Se-doped AlP (F-43m, 7.6×10²⁰ cm⁻³, 3.12% of P sites substituted), periodic array of neutral dopants, at the undoped r2SCAN lattice, no spin-orbit coupling; LAK on r2SCAN geometries (remark: the same calculation in HSE06 missed its lab check); Fermi level above the valence band edge 2.718 eV; optical effective mass of the electrons 0.446 m_e; unscreened plasma energy 1.53 eV
P-4m2 Si₃Ge with 1.04% of the Si atoms replaced by P (3.8×10²⁰ cm⁻³), ordered alloy, periodic array of neutral dopants, site beside 4 Si, at the undoped r2SCAN lattice, site symmetry -42m, no spin-orbit coupling; TASK on r2SCAN geometries (remark: the same calculation in HSE06 missed its lab check; another form is close in energy, and other methods may prefer it; the sampled k-points may miss some valleys); Fermi level above the valence band edge 1.095 eV; optical effective mass of the electrons 0.430 m_e; unscreened plasma energy 1.10 eV
InGaZnO4 (R3m) with I on 2.78% of the O sites (1.4×10²¹ cm⁻³), crystal with Ga and Zn in separate layers, periodic array of neutral dopants, site beside 1 Ga and 3 Zn, at the undoped r2SCAN lattice, no spin-orbit coupling; TASK on r2SCAN geometries (remark: the same calculation in HSE06 missed its lab check); Fermi level above the valence band edge 3.875 eV; rise of the absorption edge 1.220 eV; optical effective mass of the electrons 0.471 m_e; unscreened plasma energy 2.00 eV
F-43m phase of AlP with Te-for-P substitution at 6.25% of the P positions (doping level 1.5×10²¹ cm⁻³), periodic array of neutral dopants, at the undoped r2SCAN lattice, no spin-orbit coupling; TASK on r2SCAN geometries (remark: the same calculation in HSE06 missed its lab check); Fermi level above the valence band edge 2.892 eV; optical effective mass of the electrons 0.410 m_e; unscreened plasma energy 2.26 eV
GaAlAs₂ (space group P-4m2) in which Se replaces 1.56% of the As atoms (3.4×10²⁰ cm⁻³), ordered alloy, periodic array of neutral dopants, at the undoped r2SCAN lattice, no spin-orbit coupling; TASK on r2SCAN geometries (remark: the same calculation in HSE06 missed its lab check; the sampled k-points may miss some valleys); Fermi level above the valence band edge 2.334 eV; optical effective mass of the electrons 0.282 m_e; unscreened plasma energy 1.29 eV
CdTe (F-43m) with Br on 6.25% of the Te sites (9.0×10²⁰ cm⁻³), periodic array of neutral dopants, at the undoped r2SCAN+rVV10 lattice, no spin-orbit coupling; LAK on r2SCAN geometries (remark: the same calculation in HSE06 missed its lab check; the Fermi level is uncertain; the sampled k-points may miss some valleys); Fermi level above the valence band edge 2.388 eV; rise of the absorption edge 1.089 eV
Te-doped AlSb (F-43m, 2.7×10²⁰ cm⁻³, 1.56% of Sb sites substituted), periodic array of neutral dopants, at the undoped r2SCAN+rVV10 lattice, no spin-orbit coupling; DFT (r2SCAN) (remark: the same calculation in HSE06 missed its lab check); Fermi level above the valence band edge 1.571 eV; optical effective mass of the electrons 0.394 m_e; unscreened plasma energy 0.967 eV
InN (P63mc) with Se on 2.78% of the N sites (8.9×10²⁰ cm⁻³), periodic array of neutral dopants, at the undoped r2SCAN lattice, no spin-orbit coupling; HSE06 on r2SCAN geometries (remark: this method missed its lab check); Fermi level above the valence band edge 2.194 eV; rise of the absorption edge 1.703 eV; optical effective mass of the electrons 0.380 m_e; unscreened plasma energy 1.80 eV
Hf-doped ZnO (P63mc, 6.25% of Zn sites substituted, 2.6×10²¹ cm⁻³), periodic array of neutral dopants, at the undoped r2SCAN lattice, site symmetry 3m, no spin-orbit coupling; LAK on r2SCAN geometries (remark: the same calculation in HSE06 missed its lab check; another form is close in energy, and other methods may prefer it; the Fermi level is uncertain); Fermi level above the valence band edge 3.505 eV; rise of the absorption edge 2.386 eV
wz-CdSe (P6_3mc) with 1.39% I substitution on the Se sublattice, 2.4×10²⁰ cm⁻³, periodic array of neutral dopants, at the undoped r2SCAN+rVV10 lattice, no spin-orbit coupling; DFT (r2SCAN) (remark: the same calculation in HSE06 missed its lab check); Fermi level above the valence band edge 1.933 eV; rise of the absorption edge 0.905 eV; optical effective mass of the electrons 0.262 m_e; unscreened plasma energy 1.13 eV
anatase TiO₂ (I41/amd) with W/(W+Ti) = 6.25% (1.8×10²¹ cm⁻³), periodic array of neutral dopants, at the undoped r2SCAN lattice, no spin-orbit coupling; DFT (r2SCAN) (remark: the same calculation in HSE06 missed its lab check; the band is ill-defined at some k-points; the Fermi level is uncertain); Fermi level above the valence band edge 3.331 eV